Simulation summary

At the diffusion Monte Carlo on cohesion (with LDA's fixed nodes) level, NaLaS2 (I41/amd) shows a cohesive energy by diffusion Monte Carlo of 4.98 eV per atom.

At the diffusion Monte Carlo on cohesion (with LDA's fixed nodes) level, SrI2 (Pnma) shows a cohesive energy by diffusion Monte Carlo of 3.47 eV per atom. Experiment gives SrI2 (Pbca) a cohesive energy of 224.2 kcal/mol.

According to diffusion Monte Carlo on cohesion (with LDA's fixed nodes), YAlO3 (Pnma) has a cohesive energy by diffusion Monte Carlo of 6.96 eV per atom.